Computed values

According to DFT-r2SCAN, BiSbGeO5 (Cm) has a reciprocal of the direction-averaged inverse hole effective mass of 3.380 m_e, a maximum zone-centre vibrational frequency of the computational cell of 896.0 cm-1 and an excess enthalpy over a mechanical mixture of Cmc21 Bi2GeO5 and Cmc21 Sb2GeO5 of 5.783 meV/atom.

According to DFT-PBEsol, KTlInTaSe4 (I222) has a Hill shear modulus of 6.43 GPa, a Young's modulus (Voigt–Reuss–Hill average) of 17.51 GPa, a maximum zone-centre vibrational frequency of the computational cell of 274.0 cm-1, an excess enthalpy over a mechanical mixture of I-42m KTl2TaSe4 and I-42m KIn2TaSe4 of -1.351 meV/atom, a Poisson's ratio νH in the Hill approximation of 0.362 and an aggregate compressional wave velocity VP of 2.234 km/s.